Q: What does vdW-DF-cx give for NbGeC2 [P3m1]?
A: The density of states N(E) averaged over approximately EF ± 0.4 eV is 0.338 states/eV per atom.